First-principles data

At the r2SCAN+rVV10 on rescaled rev-vdW-DF2 geometries level, one Si dopant at a first-layer Cu lattice site of the Cu(110) slab (remark: the same calculation in rev-vdW-DF2 missed its lab check on pure metals) shows a substitution energy (Si taken from solid Si, Cu returned to solid Cu) of -0.70 eV and a segregation energy (from the like site 3.7 Å deep, negative if this site is favored) of -0.41 eV.

According to detailed balance with unit sticking on optB88-vdW//rev-vdW-DF2, CH3NH2 adsorbed on N/Ti-terminated TiN(100) (remark: the same calculation in rev-vdW-DF2 missed its lab check on binding energies) has a log10 of the desorption rate constant in s⁻¹ (200 °C) of 6.0, a log10 of the desorption rate constant in s⁻¹ (300 °C) of 7.8 and a log10 of the desorption rate constant in s⁻¹ (400 °C) of 9.0.

At the r2SCAN level, a Ga atom (neighbours O at 1.84, 1.84, 1.86 and 1.89 Å; nearest metal Ga at 3.04 Å; 4.73 Å from the defect) at an O vacancy (charge +1; the missing O was bonded to 2 Ga and 1 Zn; nearest metals Ga at 1.9 Å, Ga at 1.9 Å, Ga at 3.5 Å, Ga at 3.6 Å and Zn at 3.6 Å) in a-GaZnO (Ga:Zn = 1:1) (remark: a learned potential made the glass; the structure isn't a minimum in HSE06; this form is never the stable one in HSE06) shows a net s spin on the atom (in its PAW sphere) of 0.003 electrons, a net p spin on the atom (in its PAW sphere) of 0.004 electrons and a net d spin on the atom (in its PAW sphere) of 0.002 electrons.

According to scalar-relativistic ωB97M-V, the F–In pair (neutral atoms, isolated) (lowest-energy state found, with respect to the isolated atoms) (remark: not checked against measurements) has an interaction energy (0.5 Å apart) of 884.7 eV, an interaction energy (0.6 Å apart) of 493.6 eV, an interaction energy (0.7 Å apart) of 290.0 eV, an interaction energy (0.8 Å apart) of 177.4 eV, an interaction energy (0.9 Å apart) of 111.9 eV and an interaction energy (1 Å apart) of 71.15 eV.

At the r2SCAN+rVV10//rev-vdW-DF2 level, Co(CH$_2$CHCH$_2$)(CO)$_3$ adsorbed on the CH$_3$-precovered (6.3 nm⁻²), Al/Co-terminated CoAl(110) surface (supercell area of 1.6 nm²) (remark: the same calculation in rev-vdW-DF2 missed its lab check on clean surfaces; the program warned about an electronic state; the slab's lower magnetic state isn't used) shows an adsorption energy (negative if bound) of -0.47 eV.

According to CCSD(T)//ωB97X-D3(BJ), F atom elimination from SOF$_4$ upon gas-phase electron capture to leave the SOF$_3$⁻ anion (remark: not checked against measurements) has a thermochemical threshold energy at 0 K of -0.56 eV.

At the r2SCAN level, wurtzite AlN with B on 8.33% of the cation sites ((0001) film at +3% biaxial strain, one quasi-random Al44B4N48 cell) (remark: not checked against measurements) shows a static permittivity perpendicular to c (at fixed strain) of 9.13 and a static permittivity along c (at fixed strain) of 10.15.

At the B2GP-PLYP-D3(BJ)//ωB97X-D3(BJ) level, the gas-phase ion-pair formation e⁻ + Te(SiMe3)2 → Te(SiMe3)⁻ + SiMe3⁺ + e⁻ (remark: not checked against measurements) shows a thermochemical threshold energy at 0 K of 7.02 eV.

At the CCSD(T)//PBE0-D3(BJ) level, the gas-phase reaction [InI3]2 → 2 InI3 shows a dissociation enthalpy at 298 K of 99.2 kJ/mol.

At the r2SCAN+rVV10 level, brookite TiO2 with 1 Al for Ti and 1 V for Ti in 8 formula units (relaxed to zero stress, lowest-energy configuration sampled, SG P1) (remark: not checked against measurements; the brookite cell's phonons weren't tested) shows a shortest lattice constant of 5.083 Å, a middle lattice constant of 5.397 Å, a longest lattice constant of 9.071 Å, a volume per formula unit of 31.10 Å³ and a largest displacement from an ideal site of 0.20 Å.

At the RPBE//rev-vdW-DF2 level, the reaction SiH* → H* + Si* on Mo/Si-terminated tetragonal MoSi2(110) shows an activation barrier from the adsorbed reactant of 0.26 eV.

According to LAK, Li2RhAl (F-43m) (remark: not checked against measurements) has a Fermi surface area summed over both spins of 32.2 Å⁻², a mean Fermi velocity of 8.90 ×10⁵ m/s and a density of states at the Fermi level of 0.303 states/(eV atom).

According to ωB97M-V//ωB97X-D3(BJ), the reaction MoH$_2$F⁺(g, rearranged) → MoHF(g) + H⁺(g) (remark: not checked against measurements) has a dissociation energy at 0 K of 7.91 eV.

At the ωB97X-D3(BJ) level, gaseous PtCl2(CO)2⁻ (doublet, anion of: dicarbonyldichloroplatinum) shows a zero-point energy of 0.469 eV, a lowest harmonic wavenumber of 51 cm-1 and a highest harmonic wavenumber of 2147 cm-1.

According to rev-vdW-DF2 on r2SCAN+rVV10 geometries, one H2 molecule in amorphous Al2SiO5 (at one cell's lowest site, centred 2.68 Å from the nearest atom of the undisturbed glass, closest contact H to O 2.50 Å) (remark: not checked against measurements; a learned potential made the glass) has a solution energy (from the free gas, negative if bound) of -0.10 eV.

At the PBEsol (partly with r2SCAN force constants) + T-matrix and Boltzmann transport level, a P-for-Ga substitution (PGa) in α-Ga$_2$O$_3$ (R-3c) (charge state +2, free-carrier scattering neglected, defect concentration 1 × 10²⁰ cm⁻³) (remark: the same calculation in r2SCAN missed its lab check on dopants that give free carriers; the defect's scattering is probably a little low) shows a mean phonon-defect scattering rate (1.5 THz) of 0.80 ns⁻¹, a mean phonon-defect scattering rate (2 THz) of 3.3 ns⁻¹, a mean phonon-defect scattering rate (3 THz) of 44 ns⁻¹, a mean phonon-defect scattering rate (4 THz) of 70 ns⁻¹, a mean phonon-defect scattering rate (6 THz) of 85 ns⁻¹ and a mean phonon-defect scattering rate (8 THz) of 110 ns⁻¹.

At the DD-RSH-CAM level, a Ge-for-Ta substitution (GeTa) in N5 Ta3 (Cmcm) (8f Wyckoff site, 6 N neighbours, mean distance 2.09 Å) (remark: this method missed its lab check) shows a transition level above valence band (+3/+2) of 0.99 eV and a transition level below conduction band (+3/+2) of 1.31 eV.

According to ωB97M-V//ωB97X-D3(BJ), gaseous PtOBr⁺ (triplet, cation of: bromooxoplatinum) has an electronic energy of the quintet relative to the triplet of 0.52 eV.

At the ωB97M-V/SMD//B3LYP-D4 with 12 explicit outer waters plus a DLPNO-CCSD(T) correction found without them level, the aqueous complexation reaction [Zn(H$_2$O)$_6$]2+ + C$_2$H$_3$N$_3$ = [Zn(C$_2$H$_3$N$_3$)(H$_2$O)$_5$]2+ + H$_2$O (ligand, in any protonation state: 1,2,3-triazole) (remark: the same calculation in ωB97M-V/SMD missed its lab check; the method's mean absolute error on like measurements is 2.3 log units) shows a log10 of the binding constant at 25 °C of 2.3.

At the harmonic transition-state theory on RPBE//rev-vdW-DF2 level, the reaction CCCC* → CCC* + C* on Al/Sc-terminated Al3Sc(111) shows a log10 of the forward rate constant in s⁻¹ (200 °C) of -2.8, a log10 of the forward rate constant in s⁻¹ (300 °C) of 0.0 and a log10 of the forward rate constant in s⁻¹ (400 °C) of 2.0.

At the PBEsol + Boltzmann transport with a constant relaxation time level, Au5 K3 Pb1 (Imma) (crystal structure from r2SCAN, cell edges a, c, b in order of increasing length) (remark: the same calculation in r2SCAN missed its lab check on Hall coefficients for a constant mean free path; a component's sign depends on the scattering that is assumed; so anisotropic that a polycrystal's value can lie far from the mean) shows an ordinary weak-field Hall coefficient at 295 K (negative if electron-like) (field along a) of -46.1 ×10⁻¹⁰ m³/C, an ordinary weak-field Hall coefficient at 295 K (negative if electron-like) (field along b) of 5.39 ×10⁻¹⁰ m³/C, an ordinary weak-field Hall coefficient at 295 K (negative if electron-like) (field along c) of -16.3 ×10⁻¹⁰ m³/C and an ordinary weak-field Hall coefficient at 295 K (negative if electron-like) (averaged over directions) of -19.0 ×10⁻¹⁰ m³/C.

According to ωB97X-V, the transition state of the gas-phase reaction MoO2Br2 + Si(NH2)4 → MoO(OSi(NH2)3)(NH2)Br2 (singlet path; second reactant: a molecular model of an amino group; surface modeled: silicon nitride) (remark: another of the model's groups binds in the highest saddle, which may lie too low) has a magnitude of the imaginary frequency of 51 cm-1, a Mo-N distance (additional bond between the two reactants) of 2.45 Å, a Mo-N Mayer bond order (additional bond between the two reactants) of 0.37 and a total Hirshfeld charge on the first reactant's atoms of -0.16 e.

At the r2SCAN+rVV10 level, a freestanding ZrO$_2$ membrane with (100) faces and 6 cation layers, derived from the polar oIII polymorph (Pca2_1) (c as polar axis, peroxo groups on both surfaces from 1 additional O per 26 Å² on each) (remark: not checked against measurements; it may have no barrier to the lower form; only metastable) shows a mean bond length of peroxide O bound to 2 cations (at the surface) of 2.21 Å and a mean Bader charge of peroxide O bound to 2 cations (at the surface) of -0.69 e.

At the optB88-vdW//r2SCAN+rVV10 level, the reaction O-H* + SiHCl3 → O-SiHCl2* + HCl on dehydrated amorphous SiO$_2$ with 1.4 free OH groups per nm² and strained, exposed Si atoms (surface cell area 1.45 nm²) (remark: r2SCAN+rVV10 missed its lab check on barriers; a higher saddle may lie on the way; one patch of a glass that a learned potential made; the slab has a lower form) shows an activation barrier (from the adsorbed state) of 0.95 eV and a transition-state energy (relative to the separated reactants) of 0.22 eV.